bare Pd(111), surface Pd atom (bonded to H and 9 Pd, and to Si of the adsorbate; 0.1 Å above the adsorbate-free surface's top heavy atom) beside reacted SiH(NMe2)3 (split into C6H18N3Si (on Pd) and H (on Pd)), coverage 0.95 per nm² by r2SCAN+rVV10 (remark: other products may be lower) -> Pd–H bond length 1.83 angstrom, minimum Pd–Pd bond length 2.76 angstrom, longest Pd-Pd bond distance 2.85 angstrom, bond length between surface Pd and adsorbate Si 2.31 angstrom